Calculated properties

r2SCAN+D3(BJ)-ATM run on GaAlNP (Pmc21), (110) surface, 6.1 Å film finished: electron affinity = 3.1 eV
r2SCAN+SOC run on LaScZn4 (No. 216), neutral antisite Sc on the La sublattice (ScLa), supercell size: 24 atoms finished: density of states within about 0.4 eV of the Fermi level = 0.675 states/eV per atom
rVV10 run on rhombohedral Bi2Te3 (R-3m), Mn substituting for Bi, 1 in 14 finished: net spin moment of the cell = 4 μB, largest spin moment on one atom = 3.916 μB
r2SCAN run on MgScS2 (No. 166), neutral interstitial S (S_{i}), supercell size: 28 atoms finished: largest shift of a host atom = 0.627 Å